Computed values

Sn2SiGe3 (#44), (100) face, 6.3 Å thick hydrogen-passivated film | GGA-PBEsol | nucleus-to-nucleus film thickness excluding hydrogen atoms 4.221 Å | minimum pair distance r_min (H atoms omitted) 2.388 Å
SnSiGe2 (#160), (11-20) face, 8.2 Å thick hydrogen-passivated film | GGA-PBEsol | nucleus-to-nucleus film thickness excluding hydrogen atoms 6.413 Å | minimum pair distance r_min (H atoms omitted) 2.397 Å
SnGe (#166), (11-20) face, 4.4 Å thick hydrogen-passivated film | GGA-PBE | nucleus-to-nucleus film thickness excluding hydrogen atoms 2.282 Å | minimum pair distance r_min (H atoms omitted) 2.470 Å
Ge5Si (#156), (11-20) face, 4.0 Å thick hydrogen-passivated film | GGA-PBE | nucleus-to-nucleus film thickness excluding hydrogen atoms 1.977 Å | minimum pair distance r_min (H atoms omitted) 2.405 Å
SnSi2Ge3 (#119), (100) face, 8.2 Å thick hydrogen-passivated film | GGA-PBE | nucleus-to-nucleus film thickness excluding hydrogen atoms 6.282 Å | minimum pair distance r_min (H atoms omitted) 2.410 Å
Si2GeSn (#160), (11-20) face, 10.2 Å thick hydrogen-passivated film | GGA-PBEsol | nucleus-to-nucleus film thickness excluding hydrogen atoms 8.502 Å | minimum pair distance r_min (H atoms omitted) 2.365 Å
Ge4Si (#12), (100) face, 17.1 Å thick hydrogen-passivated film | LDA | nucleus-to-nucleus film thickness excluding hydrogen atoms 15.87 Å | minimum pair distance r_min (H atoms omitted) 2.370 Å
hexagonal diamond Si (P63/mmc), (10-10) surface, 10.0 Å film, hydrogen-capped | GGA-PBE | nucleus-to-nucleus film thickness excluding hydrogen atoms 7.717 Å | minimum pair distance r_min (H atoms omitted) 2.354 Å
2H-SiGe, (10-10) face, 10.1 Å thick hydrogen-passivated film | r²SCAN | nucleus-to-nucleus film thickness excluding hydrogen atoms 7.818 Å | minimum pair distance r_min (H atoms omitted) 2.386 Å
Si3Ge (Cc), (010) surface, 6.7 Å film, hydrogen-capped | GGA-PBE | nucleus-to-nucleus film thickness excluding hydrogen atoms 4.616 Å | minimum pair distance r_min (H atoms omitted) 2.317 Å
Sn (#194), (0001) face, 15.4 Å thick hydrogen-passivated film | GGA-PBE | nucleus-to-nucleus film thickness excluding hydrogen atoms 12.34 Å | minimum pair distance r_min (H atoms omitted) 2.860 Å
zinc-blende SiSn, (110) face, 12.7 Å thick hydrogen-passivated film | GGA-PBEsol | nucleus-to-nucleus film thickness excluding hydrogen atoms 10.54 Å | minimum pair distance r_min (H atoms omitted) 2.577 Å